First-principles data

When the dissociation of adsorbed CH3CH2OH into adsorbed CH3CHOH and H on CO-precovered Ru(0001) (9.8 CO per nm²) (1.02 nm² of surface per periodic cell) is calculated with harmonic transition-state theory on RPBE//rev-vdW-DF2 (remark: includes a transfer of charge that depends on the cell, and is probably overstated; the barrier may be too high, as the path starts above the reactants' lowest state), the 300 °C reverse rate constant per site at unit coverages, log10(k/s⁻¹) is -4.3. When SiH3CH3(ads) → CH3(ads) + SiH3(ads) on iPr-dad-precovered Ni/Si-terminated NiSi(111) (0.6 iPr-dad per nm²) (1.54 nm² cell, iPr-dad: 1,4-diisopropyl-1,4-diazabutadiene) is calculated with harmonic transition-state theory on RPBE//rev-vdW-DF2 (remark: a lower path, on which other bonds change too, may exist), the 300 °C reverse rate constant per site at unit coverages, log10(k/s⁻¹) is -14.2 and the log10 of the reactive sticking probability at 300 °C, assuming no blocking by the layer is -21.7.